{"compound": "C15 Cr2Nb", "space_group": "Fd-3m", "system": "+0.5% biaxial strain in the (001) plane", "method": "MACE-MPA-0 (machine-learned potential)", "lowest optical phonon at the zone centre (negative if imaginary) [cm⁻¹]": 144.8}
{"compound": "La3RuZn2", "space_group": "P4/mmm", "method": "SevenNet-l3i5 (machine-learned potential)", "lowest optical phonon at the zone centre (negative if imaginary) [cm⁻¹]": 31.76}
{"compound": "RhPt", "space_group": "P4/mmm", "method": "HISS", "calculated band gap [eV]": 0.00}
{"compound": "Na2MgZrTe4", "space_group": "P2/m", "method": "DFT (r2SCAN)", "lattice constant a [Å]": 7.391, "lattice constant b [Å]": 4.231, "lattice constant c [Å]": 7.838, "density [g/cm³]": 4.791, "mean distance to the nearest neighbour [Å]": 2.999, "β of the conventional cell [°]": 108.2}
{"compound": "Al2La6O", "space_group": "Fm-3m", "system": "+1.5% uniaxial strain along [110]", "method": "HISS", "volume [Å³/atom]": 29.7}
{"compound": "Mg8SSeTe6", "space_group": "Pm", "system": "+2% uniaxial strain along [010]", "method": "PET-MAD-S 1.6+D3(BJ) (machine-learned potential)", "lowest optical phonon at the zone centre (negative if imaginary) [cm⁻¹]": 43.36}
{"compound": "CaMgAu2", "space_group": "P4/mmm", "method": "DFT (r2SCAN)", "lowest optical phonon at the zone centre (negative if imaginary) [cm⁻¹]": 59.21}
{"compound": "Al2InP2Sb", "space_group": "P3m1", "system": "+2.4% biaxial strain in the (0001) plane", "method": "DFT (PBEsol)", "density of states within about 0.2 eV of the Fermi level [states/eV per atom]": 0.103, "energy relative to the unstrained cell [meV/atom]": 9.304, "mean in-plane stress, positive in tension [GPa]": 2.581}
{"compound": "Cd4LaY", "space_group": "F-43m", "system": "on the lattice of Mg4LaY", "method": "HSEsol", "remark": "without LO-TO splitting", "highest zone-center phonon [cm-1]": 148}
{"compound": "K2RbYI6", "space_group": "R3", "method": "DFT (r2SCAN)", "remark": "without LO-TO splitting", "highest zone-center phonon [cm-1]": 156}
{"compound": "InPSi", "space_group": "R3m", "method": "PET-MAD-S 1.6 (machine-learned potential)", "elastic constant C44 [GPa]": 31.68, "Poisson's ratio (Hill average)": 0.276, "Vickers hardness (empirical estimate) [GPa]": 5.606, "longitudinal speed of sound in a polycrystal [km/s]": 5.435, "transverse speed of sound in a polycrystal [km/s]": 3.026, "elastic Debye temperature [K]": 349.1}
{"compound": "AuY4Zn", "space_group": "P4/mmm", "method": "DFT (PBEsol)", "elastic constant C33 [GPa]": 73.49, "elastic constant C44 [GPa]": 35.04, "Poisson's ratio (Hill average)": 0.292, "longitudinal speed of sound in a polycrystal [km/s]": 3.694, "transverse speed of sound in a polycrystal [km/s]": 2.001, "elastic Debye temperature [K]": 225.9}
{"compound": "AlCa2O6Ta", "space_group": "R-3", "method": "MS0", "formation energy [eV/atom]": -3.26}
{"compound": "BC8 Si", "system": "-1% biaxial strain in the (111) plane", "method": "HSEsol", "energy relative to the unstrained cell [meV/atom]": 2.569, "mean in-plane stress, positive in tension [GPa]": -2.301}
{"compound": "Li4ZrS4", "space_group": "I-42m", "method": "DFT (PBEsol)", "remark": "without LO-TO splitting", "highest zone-center phonon [cm-1]": 461}
{"compound": "Cu2K2S4Th", "space_group": "C2/m", "method": "hybrid DFT (HSE06)", "volume [Å³/atom]": 23.4}